Calculated properties

Formula & Space group & Method & Remark & Net magnetic moment [μB per atom] \\
\hline
cubic O$_{24}$Pb$_{7}$Ti$_{8}$Zn & Pm$\bar{3}$m & HSE06 & - & 0.00 \\
cubic perovskite BaMoO3 & Pm-3m & r²SCAN & - & 0.00 \\
triclinic Ag$_{2}$GeHgS$_{2}$Te$_{2}$ & P1 & r²SCAN & - & 0.00 \\
monoclinic NbTe2 & C2/m & r2SCAN+rVV10 & - & 0.00 \\
Nb2Ni5 & Ibam & r²SCAN & - & 0.00 \\
Y2RuIn & Fm-3m & r²SCAN & - & 0.00 \\
monoclinic Ag$_{2}$CdGeS$_{3}$Se & Cm & r²SCAN & - & 0.00 \\
Ti3Sn2O10 & P-421m & r2SCAN+rVV10 & - & 0.00 \\
hexagonal Nb$_{3}$TaTe$_{8}$ & P$\bar{6}$m2 & r2SCAN+rVV10 & the magnetic order is undecided & 0.13 \\
monoclinic Co$_{2}$Sn$_{3}$ & C2/c & r²SCAN & - & 0.00 \\
Pr2Rh3Ge & R-3m & r²SCAN & 4f moments left out & 0.00 \\
orthorhombic CdMgSe$_{2}$ & Pmn2$_{1}$ & r2SCAN+rVV10 & - & 0.00 \\
monoclinic Al$_{4}$FeY & P2$_{1}$/m & r²SCAN & - & 0.00 \\
orthorhombic GeO$_{2}$Sr & Pmmn & r2SCAN+rVV10 & - & 0.00 \\
CaYMg6 & P4/mmm & r²SCAN & - & 0.00 \\
monoclinic N$_{5}$OTi$_{6}$ & C2/m & r²SCAN & - & 0.00 \\
tetragonal Ag$_{7}$Al$_{8}$Cd$_{16}$CuS$_{32}$ & I$\bar{4}$2m & r2SCANh & - & 0.00 \\
orthorhombic Co$_{3}$Ga$_{4}$Li & Pmmm & r²SCAN & - & 0.00 \\
cubic N$_{8}$WZr$_{7}$ & Fm$\bar{3}$m & r2SCAN+rVV10 & - & 0.00 \\
monoclinic Hg$_{3}$In$_{2}$Se$_{6}$ & C2 & r2SCAN+rVV10 & - & 0.00 \\
GeSb2Se4 & R3m & r2SCAN+rVV10 & - & 0.00 \\
orthorhombic Ca$_{6}$Pb$_{5}$ & Ibam & r2SCAN+rVV10 & - & 0.00 \\
trigonal CsNaSn & P$\bar{3}$m1 & r2SCAN+rVV10 & - & 0.00 \\
Bi3MnNb12O36 & P1 & HSEsol & the magnetic order is undecided & 0.08 \\
monoclinic Se$_{5}$SiY$_{5}$ & C2/m & r2SCAN+rVV10 & - & 0.00 \\
Sm2GaGe & P21/m & r²SCAN & 4f moments left out; the magnetic order is undecided & 0.18 \\
tetragonal Ga$_{2}$Zr & I4$_{1}$/amd & BEEF-vdW & - & 0.00 \\
monoclinic Ga$_{2}$La$_{3}$Ru$_{2}$ & P2$_{1}$/m & r²SCAN & - & 0.00 \\
tetragonal Ir$_{17}$Mg$_{36}$Mo & P4/mmm & r²SCAN & - & 0.00 \\
La2Ti2O7 & Cmc21 & r2SCAN+rVV10 & - & 0.00 \\
monoclinic Br$_{2}$ClCr & C2/m & r2SCAN+rVV10 & the magnetic order is undecided & 0.75 \\
rhombohedral HfO$_{12}$Pu$_{6}$ & R$\bar{3}$ & r²SCAN & - & 1.47 \\